When Lu4MnS7 in Cm, No. 8 is calculated with r2SCAN shifted to the HSE06 gap, the calculated absorption threshold measured from the band-gap energy is 0.82 eV, the absorption threshold for vertical transitions at α = 10 μm⁻¹ is 3.53 eV, the direct-transition absorption coefficient α(589 nm) is 0.018 per μm and the ideal solar cell efficiency for a 0.5 μm thick absorber with direct absorption only is 9.9 %.
When SmTiGe in P4/nmm, No. 129 is calculated with r2SCAN, the ratio of absorption cross-section to particle volume for a small sphere suspended in water at wavelengths of 400 to 700 nm is 14 μm²/μm³ and the ratio of absorption cross-section to particle volume for a small sphere suspended in water at wavelengths of 700 to 1350 nm is 5.8 μm²/μm³.
We ran r2SCAN on CuRhSe4 in P2/m and found that its elastic constant C44 is 34.9 GPa, its elastic constant C55 is 24.3 GPa, its elastic constant C66 is 39.2 GPa, its elastic constant C15 is 6.3 GPa, its elastic constant C25 is -12.2 GPa and its elastic constant C35 is -6.4 GPa.
We ran r2SCAN+rVV10 on ZrBr3 (zirconium tribromide) in P63/mcm, No. 193 and found that its density of states effective mass for electrons is 3.4 m_0, its effective density of states at the conduction band edge at room temperature is 1.6e+20 cm⁻³, its spacing of the two lowest conduction bands in the spin channel of the CBM is 0.00 eV, its mh* is 0.16 m_0, its density-of-states mass md* for holes is 2.3 m_0 and its valence band effective density of states Nv at room temperature is 8.6e+19 cm⁻³.